Simulation summary

compound; symmetry; case; theory; remark; surface energy per unit area [J/m²]
Si2TeS3; P2221; (011) surface; r2SCAN+rVV10; -; 0.59
Ba2CdTe4(10-1); Pc, #7; -; r2SCAN+rVV10; -; 0.46
kyawthuite (bismuth antimonate); -; (100) slab; r2SCAN; -; 0.74
Ca6O12Pd3Rh(01-1); P-1, #2; -; r2SCAN; -; 0.91
IrSiTe3(0001); R-3, #148; -; r2SCAN+rVV10; -; 0.16
CuRhTe2(10-10); P-3m1, #164; -; r2SCAN; -; 0.60
AlO6TeY(10-11); P312, #149; -; r2SCAN; may be polar; 1.53
HfTi5O12; Cmmm; (100) surface; r2SCAN; -; 0.66
cristobalite-type BAsO4; I-4; (100) surface; r2SCAN; -; 0.66
divanadium carbide(102); Pnma, #62; -; r2SCAN; -; 3.45
CoCsS3Tm(130); Cmcm, #63; -; r2SCAN+rVV10; -; 0.55
Ti7MnFe16Si8; R3m; (0001) surface; r2SCAN; -; 2.61
CoCu6Ga3(110); P4/mmm, #123; -; r2SCAN; -; 1.20
BaLa2O4; Fd-3m; (311) surface; r2SCAN; -; 0.83
zinc-blende magnesium telluride(331); -; -; r2SCAN+rVV10; may be polar; 0.65
Zn2GaTaN4; I-4; (110) surface; r2SCAN; may be polar; 2.11